Computed values

Q: What does r2SCAN meta-GGA give for cubic F12 Fr1 Hg3 Na4 [Im3̄]?
A: The average volume per atom is 15.1 Å³/atom.

Task: estimate the r2SCAN meta-GGA result for Hf3In4 [P4/mbm].
Answer: average volume per atom 23.2 Å³/atom